DFT results

With r²SCAN on HSE06 geometries, we obtain for the (V_Al–Hf_Al) defect complex in alpha-Al2O3 (charge 0, spin 1, about C1 symmetry, nucleus: O with 4 Al at 1.85 to 2.10 Å, 5.55 Å from the atom with the most spin) (remark: in a test radical the isotropic part was over 25% off the all-electron value) an isotropic hyperfine parameter a for ¹⁷O of -20.0 MHz and a ¹⁷O dipolar hyperfine coupling T (A∥ = a_iso + 2T) of -12.8 MHz.